r2SCAN meta-GGA predicts that Sr2Au4In5 (Immm) has an energy of formation of -0.5 eV per atom.
r2SCAN+rVV10 gives Ba6OSb3 (#36) an energy of formation of -1.5 eV per atom.
r2SCAN meta-GGA gives CoFe (#38) an energy of formation of -0.1 eV per atom.
r2SCAN+rVV10 gives MgSn2Te3 (#70) an energy of formation of -0.5 eV per atom.